Simulation summary

We ran the study of a defect in HSE06 (with r2SCAN+rVV10's lattice and size correction) on a fluorine-on-oxygen substitution (FO) in selenium trioxide [R-3c] and found that its HSE06 dopant donor ionization energy EC − ED is 0.08 eV, its EA − E_VBM of the defect (HSE06) is 2.22 eV and its deepest defect level from the nearest band edge (HSE06) is 0.08 eV.

We ran a hydrogen-like model (on r2SCAN's band mass) on Mg on Li's site in LiAlGeSiN4 [I-4] (remark: a hydrogen-like estimate) and found that its HSE06 dopant donor ionization energy EC − ED is 0.11 eV and its deepest defect level from the nearest band edge (HSE06) is 0.11 eV.